* gaseous LaF3, name: lanthanum trifluoride: ωB97X-D3(BJ) La-F distance (center to ligand) 2.156 Å, F-La-F angle 117 degrees